First-principles data

free-standing slab model of the anatase (I41/amd) TiO2 (101) surface containing 6 cation layers, 2×1 cell, bare, 1 Ba and 1 V_O per 39 Å² cell with Ba substituted for Ti, dopants in the middle layers by r2SCAN+rVV10 (remark: not checked against measurements) => solution energy (taking up rock-salt BaO and giving off rutile TiO2) 0.883 eV per Ba, absolute change in vacuum-level offset upon doping 0.43 eV